First-principles data

At the r2SCAN+rVV10 level, Ta2VBi (space group P4/mmm) (no spin) shows a formation energy from the elements of 0.00 eV per atom.
At the DFT-r2SCAN level, Ca3Co5AlSi6 (space group Pmm2) shows a formation energy from the elements of -0.48 eV per atom.
At the r2SCAN+rVV10 level, LaLuTe3 (space group P4/mmm) shows a formation energy from the elements of -1.59 eV per atom.
At the r2SCAN+rVV10 level, Hf2SnO6 (space group Pbcn) shows a formation energy from the elements of -3.19 eV per atom.